Crystal  Symmetry  Functional  Enthalpy of formation [eV atom⁻¹]  observed
trigonal In2HfCl6  P-3m1  r2SCAN+rVV10  -1.70  -
tetragonal CuO  P4_2/mmc  DFT (r2SCAN)  -0.76  CuO (C2/c): formation enthalpy -37.1 kcal/mol (298 K)
orthorhombic NaF  Cmme  r2SCAN+rVV10  -2.94  NaF (rock-salt, Fm-3m): formation enthalpy -136 kcal/mol
kesterite-type Cu2ZnSiS4  -  hybrid DFT (HSE06)  -0.70  -